DFT results

- Ni1 O8 Tc2 (space group C2/c): DFT (r2SCAN) theoretical density 4.05 g/cm3, ΔE vs. competing phases 13 meV atom⁻¹, cohesive energy 5.07 eV per atom
- Au1 Ga1 Zr1 (space group F-43m): DFT (r2SCAN) theoretical density 9.67 g/cm3, ΔE vs. competing phases 31 meV atom⁻¹, cohesive energy 4.63 eV per atom
- Mg1 O6 Ru2 (space group P312): DFT (r2SCAN) theoretical density 5.88 g/cm3, cohesive energy 4.95 eV per atom, density of states at the Fermi energy 0.082 per eV per atom
- Gd1 Pd1 (space group Pm-3m): DFT (r2SCAN) theoretical density 9.98 g/cm3, cohesive energy 4.86 eV per atom, density of states at the Fermi energy 0.63 per eV per atom
- Lu2 Ni3 Si5 (space group Ibam): DFT (r2SCAN) theoretical density 7.71 g/cm3, ΔE vs. competing phases -6 meV atom⁻¹, cohesive energy 5.36 eV per atom, density of states at the Fermi energy 0.24 per eV per atom
- Ga6 Hg3 S11 (space group P1): DFT (r2SCAN) theoretical density 4.85 g/cm3, ΔE vs. competing phases 44 meV atom⁻¹, cohesive energy 3.18 eV per atom
- Ag1 K2 Se4 V1 (space group Fddd), spin-restricted: r2SCAN+rVV10 theoretical density 4.10 g/cm3, cohesive energy 3.58 eV per atom
- Cr1 O3 Sr2 (space group Immm): r2SCAN+U theoretical density 5.13 g/cm3, ΔE vs. competing phases 10 meV atom⁻¹